Computed values

the reaction Co(tmeda)Cl2* → CoCl2* + tmeda* on Si-terminated CoSi2(111) precovered with 2.7 N(CH3)2 per nm², 1.49 nm² cell, tmeda: tetramethylethylenediamine; harmonic transition-state theory on rev-vdW-DF2 (remark: this method missed its lab check on clean surfaces' barriers; DFT didn't follow the whole path; may be too fast, as any rise to the separated fragments isn't counted; further bonds break past the saddle); log10(reaction probability per collision from the gas) at 300 °C, site blocking by the layer ignored 0.0
gaseous BH2(OEt), name: ethoxyborane; binary-encounter-Bethe (BEB) theory on G0W0 levels//ωB97X-D3(BJ) (remark: not checked against measurements); total electron-impact ionization cross section at 12 eV 0.0396 Å²; total electron-impact ionization cross section at 15 eV 0.749 Å²; total electron-impact ionization cross section at 20 eV 2.85 Å²; total electron-impact ionization cross section at 30 eV 6.19 Å²; total electron-impact ionization cross section at 50 eV 9.06 Å²; total electron-impact ionization cross section at 70 eV 9.77 Å²
the aqueous cleavage of the Si-N bond of Si(NH2)3-NH2 (a cluster model of silicon nitride) by water (helped by HF), 3 further explicit waters, etchant at 1 mol/L, associative path; PBE0-D3(BJ)/SMD//B3LYP-D4 (remark: this method missed its lab check; another of the molecules may react from a side branch more easily; ωB97M-V's Si-N barriers are far below those from measured etch rates); ΔG‡ at 25 °C (maximum rise in G from the reactants or any prior minimum) 40.8 kJ mol⁻¹; log10 of the pseudo-first-order Eyring rate constant per bond in s⁻¹ at 25 °C and 1 mol/L etchant 5.6
Rh at the coincidence boundary between Mo (001) and TiN (001), areal solute density 1/0.79 nm⁻², commensurate 8:9 surface cells, θ = 45°, ε(TiN) = -0.7%, -0.7%; DFT-r2SCAN (remark: not checked against measurements; an idealized interface, with no sites tried inside the TiN); solute segregation energy to the free TiN fracture surface relative to a substitutional site in bulk Mo (negative if bound) 1.38 eV
B1 magnesium monoxide, O self-interstitial, spin magnetic moments of 1 and 0 μB in charge states -1 and -2, respectively; HISS (remark: one charge is never the lowest (negative U); such values missed their lab check); lattice relaxation energy in charge state -1, starting from the relaxed structure of charge state -2 2.61 eV; lattice relaxation energy in charge state -2, starting from the relaxed structure of charge state -1 2.96 eV
elemental ruthenium (#194), cleavage along a (0001) plane doped with Al at Ru sites, 7.9 Al atoms/nm² (1 per 2 primitive surface cells), charge-neutral supercell, cleaved between atomic layers 2.13 Å apart; DFT-r2SCAN (remark: r2SCAN probably overstates the clean faces' magnetism); unrelaxed separation energy at an opening displacement of 2.2 Å 4.380 J m-2; unrelaxed cleavage energy at full separation 4.790 J m-2
reactant complex of the gas-phase protolysis Sc(Me-amd)Cp2 + HCl → ScCp2Cl + HMe-amd, singlet; HMe-amd: N,N'-dimethylacetamidine, Me-amd: N,N'-dimethylacetamidinate; ωB97M-V//ωB97X-D3(BJ) (remark: not checked against measurements); relative enthalpy at 298 K (vs. separated reactants) -33.7 kJ mol⁻¹
gaseous GaH2(SMe), name: dihydrido(methanethiolato)gallium; binary-encounter-Bethe (BEB) theory on G0W0 levels//ωB97X-D3(BJ) (remark: this method missed its lab check); peak electron-impact total ionization cross section (TICS) 11.1 Å²
the reaction Rh(cyclo[CCHCHCHCH])(CO)2* → Rh(CO)2* + cyclo[CCHCHCHCH]* on Al/Rh-terminated RhAl(110); harmonic transition-state theory on r2SCAN+rVV10//rev-vdW-DF2 (remark: the same calculation in rev-vdW-DF2 missed its lab check on barriers; an adsorbate's ring lies on the surface, and has nearly left its metal; the barrier may be too low, as DFT didn't follow the whole path); log10 k_fwd (s⁻¹) at 200 °C -1.4; log10 k_fwd (s⁻¹) at 300 °C 1.3; log10 k_fwd (s⁻¹) at 400 °C 3.2
rhombohedral lanthanum aluminium oxide (#167), H–H defect pair (H(i)–H(i)), charge 0, Ci symmetry, local vibrational mode: the highest of 5, mainly a stretch of H-H; HSE06 at r2SCAN's lattice; wave number within the harmonic approximation 4027 cm-1
c-boron monoarsenide, substitutional Ni on the B site, +1 charge state, 1 × 10²⁰ defects per cm³, excluding phonon scattering by free carriers; r2SCAN + T-matrix and Boltzmann transport (remark: this method missed its lab check on dopants that give free carriers; rough, as its electronic state depends on the k-points); suppression of the phonon thermal conductivity at 300 K 94 %; defect-induced thermal resistivity at 300 K 11 m K/kW
cluster of 3 palladium atoms on an octahedrally coordinated (1T) HfS2 monolayer, putative global minimum, unreacted with the surface; rev-vdW-DF2 (remark: the same calculation in r2SCAN+rVV10 missed its lab check); energy per atom to break the cluster up completely into isolated adatoms on the surface -0.19 eV; excess energy per atom relative to the bulk metal 0.82 eV; Eb = (E_slab + n E_atom − E_cluster/slab)/n 3.21 eV
(001)-oriented polar orthorhombic ZrO2 (space group Pca2_1) between short-circuited oxygen-terminated IrO2(100) electrodes, 8 cation planes thick, rutile IrO2 strained to fit the film, single domain, polarization counted from cubic fluorite, polarized from bottom to top, with one O moved from the film's outermost layer into the electrode at the top interface, one per 80 Å², neutral cell, planes counted from the interface that the polarization points away from; r2SCAN+rVV10 (remark: not checked against measurements; an electrode reconstructed; the film didn't stay uniform, so its phase and any polarization are only the starting ones); mean Bader charge per cation in cation plane 7 2.67 e; mean Bader charge per cation in cation plane 8 2.63 e
α-cristobalite SiO2(101) with 4.9 Si-CH3 per nm², band of the Si-C stretch of CH3 bonded to Si (mixed with the motion of the slab's own bonds; 8 modes per cell), 1.6 nm² per periodic cell; r2SCAN+rVV10 (remark: less sure, as it couples to atoms that were held); contrib. of named motion to band 74 %
reaction Ir(EtCp)(chd)(g) → Ir(s) + cyclo[C(CHCH3)CHCHCHCH](g) + C6H6(g) + 3/2 H2(g), chd: 1,3-cyclohexadiene; optB88-vdW//rev-vdW-DF2 (remark: this method missed its lab check, putting depositions too far uphill); ZPE-uncorrected reaction energy (electronic energies only) 0.30 eV; Gibbs free energy of reaction at 200 °C and 1 bar partial pressure of each gas -1.86 eV; Gibbs free energy of reaction at 300 °C and 1 bar partial pressure of each gas -2.23 eV; Gibbs free energy of reaction at 400 °C and 1 bar partial pressure of each gas -2.60 eV
Mg-W co-doped wurtzite AlN with 37.5% Mg and 12.5% W on the cation sites, zero external stress, single Al24Mg18W6N48 SQS cell, lowest-lying free (unconstrained) switching path found, 48-f.u. cell; r2SCAN+rVV10 (remark: not checked against measurements; a structure has almost no gap, so the k-mesh may be too coarse); polarization switching barrier 38.4 meV per formula unit
unfunctionalized NiAl(110), ordered monolayer of the thiol C2H6S (R-SH → RS* + ½ H2, R = ethyl); r2SCAN+rVV10 on rev-vdW-DF2 geometries (remark: not checked against measurements; a small difference, which magnifies errors); differential reaction energy per molecule from 3.46 to 4.33 molecules/nm² (negative = favorable) -0.9 eV
P21/c HfO2 with 3.12% of the cations replaced by Be, charge-balanced by O vacancies at 1.56% site concentration, film constrained in plane to the (111) net of the polar phase, biaxially strained by +2%, own lowest-energy orientation, alloy modeled by one Hf31BeO63 SQS; r2SCAN+rVV10 (remark: not checked against measurements); relative energy with respect to the ferroelectric Pca2_1 film -19.3 meV per formula unit
monoclinic zirconium(IV) oxide, Ga–C defect pair (Ga(Zr)–C(O)), charge +3, on the O site with 3 Zr at 2.05 to 2.16 Å, atom: Ga with 1 C at 1.92 Å and 4 O at 1.92 to 2.00 Å, part of the defect; PBEsol ΔSCF on r2SCAN geometries (remark: such values missed their lab check, which had only other elements); Ga 2p core-level shift with respect to Ga_Zr in the -1 charge state 0.57 eV
a-InGaZnO (In:Ga:Zn = 2:1:3), Zn atom (with a share of the trapped electrons; neighbours O at 2.01, 2.04 and 2.14 Å; nearest metal In at 2.67 Å; 4.14 Å from the defect) at an O vacancy holding one H (charge -1; as H on metal; the missing O was bonded to 3 In; nearest metals In at 2.1 Å, In at 2.6 Å, In at 2.6 Å, Ga at 2.6 Å and Ga at 3.1 Å); DFT-r2SCAN (remark: not checked against measurements; a learned potential made the glass; the structure isn't a minimum in HSE06; it may ionize in a larger cell; metals trap two of the electrons, and in HSE06 such forms are almost never as stable as charge +1; without the cell's charged background, about 0.2 eV higher per unit of positive charge; with the core hole its sign may differ); Zn 1s BE shift (initial state only) vs. mean Zn BE of the defect-free film 0.34 eV; initial-state zinc 1s core-electron binding energy minus that of the same atom without the defect 0.29 eV
SiH2Cl2 adsorbed on GaN(0001), with three Cl for every four top Ga atoms, coverage 0.95 per nm², intact; ωB97M-V//r2SCAN+rVV10 (remark: not checked against measurements; the slab has an unscreened polarization field); E_ads (negative for stable adsorption) -0.34 eV
bare In0.5Ga0.5As(110), C atom (bonded to O and 2 C) of intact adsorbed hexafluoroacetylacetone (enol), coverage 0.69 per nm²; PBEsol ΔSCF on r2SCAN+rVV10 geometries (remark: its lab check passed, but had no case like this; the alloy is an ordered stand-in; less sure, as electrons probably drifted into a level that the hole pulls down); C 1s core-level binding energy (CLBE, from the surface's pre-adsorption vacuum level, aligned to one measured peak) 290.94 eV
polar orthorhombic (Pca21) ZrO2 with Se on 3.12% of the anion sites, σ = 0, Zr32O62Se2 supercell; DFT-r2SCAN; orientationally averaged static dielectric constant, clamped cell 28.7; clamped static relative permittivity along a (long axis) 24.2; static dielectric constant along b at fixed strain 29.1; εc at fixed strain (static, polar axis) 32.8
a-InGaZnO (In:Ga:Zn = 2:3:1), O atom (bonded to 1 In and 2 Ga; 2.71 Å from the defect) at an O vacancy (charge +2; the missing O was bonded to 1 In, 2 Ga and 1 Zn; nearest metals In at 2.0 Å, Ga at 2.0 Å, Zn at 2.2 Å, Ga at 2.4 Å and Ga at 3.4 Å); DFT-r2SCAN (remark: not checked against measurements; a learned potential made the glass; includes a lasting rearrangement of the glass; without the cell's charged background, about 0.2 eV higher per unit of positive charge; with the core hole its sign may differ); O 1s BE shift (initial state only) vs. mean O BE of the defect-free film -0.19 eV; initial-state oxygen 1s core-electron binding energy minus that of the same atom without the defect -0.17 eV
a-InGaZnO (In:Ga:Zn = 1:4:1), O atom (bonded to 1 In, 1 Ga and 1 Zn; 3.86 Å from the defect) at an O vacancy holding one H (charge +1; as H on metal; the missing O was bonded to 1 In and 2 Ga; nearest metals Ga at 2.0 Å, In at 2.1 Å, Ga at 2.2 Å, Ga at 3.1 Å and In at 3.6 Å); HSE06 on r2SCAN geometries (remark: such values missed their lab check; a learned potential made the glass); oxygen-17 quadrupolar coupling C_Q 5.21 MHz
surface-hydroxylated m-HfO2(-111) (2.3 OH_t and 2.3 OH_br per nm²), Cl atom (bonded to P, and to Hf of the surface; one of 2 alike) of intact adsorbed PCl3, coverage 0.76 × 10¹⁴ cm⁻²; HSE06 ΔSCF on r2SCAN+rVV10 geometries (remark: its lab check passed, but had no case like this; at best metastable, as a reacted form is lower); Cl 2p3/2 core-level binding energy (CLBE, from the surface's pre-adsorption vacuum level, aligned to one measured peak) 205.56 eV
intermediate of the gas-phase ligand exchange Ni(acac)2 + SiH3N(CH3)2 → Ni(N(CH3)2)(acac) + SiH3OC(CH3)(CHC(CH3)(O)), triplet, with both the old and the new bonds; acac: acetylacetonate; ωB97M-V//ωB97X-D3(BJ) (remark: not checked against measurements; a ground state's spin is unsure); relative enthalpy at 298 K (vs. separated reactants) -15.3 kJ mol⁻¹
MgAl2O4 (Fd-3m), cleavage on the (100) plane, spinel structure, cut between atomic planes 0.90 Å apart, with O outermost on one side and Mg on the other; DFT-r2SCAN (remark: not checked against measurements; may depend on the slab's thickness); unrelaxed cleavage energy (total for both faces) 5.74 J m-2; unrelaxed cleavage energy per broken bond 1.95 eV
otherwise H-saturated Ge(001)(2×1), reaction GeH3SiH3(g) → GeH2SiH3* + H* (dissociative adsorption) at the two atoms of one dimer (bare Ge and bare Ge), in-plane supercell area 2.56 nm²; r2SCAN+rVV10 (remark: this method missed its lab check on barriers); activation energy from the adsorbed state 0.52 eV; ΔE‡ measured from the infinitely separated reactants -0.02 eV; backward reaction barrier 1.99 eV; overall activation energy, largest rise from any state to a later one 0.52 eV
Si dangling bond with three N back-bonds plus an added O atom near the interface between Si3N4 and the polar faces of Al0.25Ga0.75N, Si3N4/Al0.25Ga0.75N interface #2 (N-polar, (000-1)), 1.0 Å on the amorphous Si3N4 side; DFT-r2SCAN (remark: one site in one model; a lower structure may be missing; the passivant also bonds to other atoms; its rebonding leaves an atom further out short of a bond; the same calculation in HSE06 missed its lab check); (+1/-1) charge transition level above the VBM of Al0.25Ga0.75N 1.41 eV
H-terminated Si(100)-(2×1) with one H per dimer atom, reaction Si-H* + SbCl3 → Si-SbCl2* + HCl (ligand exchange on a hydrogen-ended surface), in-plane supercell area 1.18 nm²; ωB97M-V//r2SCAN+rVV10 with a CCSD(T) cluster correction (remark: not checked against measurements); adsorption energy of the reactant before it reacts (negative values mean binding) -0.49 eV; E_rxn (separated products vs. separated reactants) -0.10 eV; reaction energy to the adsorbed product state, referenced to the separated reactants, before desorption -0.12 eV; energy of desorption of the gaseous product 0.02 eV
amorphous In-Zn oxide (In:Zn = 1:2), O atom (neighbours Zn at 1.97 Å (which has 4 O), In at 2.09 Å (5 O), In at 2.17 Å (6 O), In at 2.28 Å (5 O)), defect-free, quenched sample 6, 1 eV broadening, energy scale calibrated to ZnO's measured peak; LAK with a full core hole on r2SCAN geometries (remark: not checked against measurements; a learned potential made the glass); σ_peak (O K-edge absorption, 1st of 2 peaks) 0.67 Mb; O K-edge XAS intensity at the top of peak 2 of 2 (as a cross section) 1.07 Mb